Calculated properties

amorphous indium-gallium oxide (1:1 In:Ga), O atom (bonded to 3 In and 1 Ga; 3.22 Å from the defect) at interstitial H (charge -1; as a hydroxyl; nearest metals Ga at 2.4 Å, Ga at 2.5 Å, In at 2.7 Å, In at 2.7 Å and Ga at 2.7 Å)
functional: HSE06 on r2SCAN geometries
remark: such values missed their lab check; a learned potential made the glass; metals trap two of the electrons, and in HSE06 such forms are almost never as stable as charge +1; includes a lasting rearrangement of the glass
quadrupole coupling C_Q of ¹⁷O: -2.48 MHz

ZrHfO4 in Pc, v_Zr, polar orthorhombic phase, Hf and Zr in alternate (001) planes, charge -1, spin 1/2, about C1 symmetry, nucleus: O with 1 O at 1.32 Å, 1 Zr at 2.29 Å and 1 Hf at 2.38 Å, 1.32 Å from the atom with the most spin
functional: HSE06
remark: the state is in doubt
principal ¹⁷O hyperfine value (smallest in size): 19.6 MHz
principal ¹⁷O hyperfine value (middle in size): 24.3 MHz
principal ¹⁷O hyperfine value (largest in size): -160 MHz
core-polarization part of the isotropic ¹⁷O hyperfine coupling: 48.6 MHz

bare Cu(111) slab, tetrakis(dimethylamido)hafnium adsorbed on a full inhibitor layer of 2,2,6,6-tetramethyl-3,5-heptanedione (enol) (bound by Hthd → C11H19O2* + ½ H2; 1.3 per nm²), 1.48 nm² periodic slab model
functional: r2SCAN+rVV10
remark: not checked against measurements; the inhibitors move aside, over an unknown barrier
molecular adsorption energy (negative if bound): -1.02 eV

tungstenite (WS2) in P63/mmc, Ca_W, growth conditions chosen to minimise the dopant's formation energy, chemical potentials of -4.95 eV (Ca) and -2.74 eV (W) referenced to the elements
functional: r2SCAN+rVV10 with HSE06 band edges
remark: not checked against measurements
formation energy with Fermi level at valence band top (charge 0): 4.79 eV
formation energy with Fermi level at valence band top (charge -1): 5.07 eV
formation energy with Fermi level at valence band top (charge -2): 5.90 eV
formation energy with Fermi level in mid gap: 4.28 eV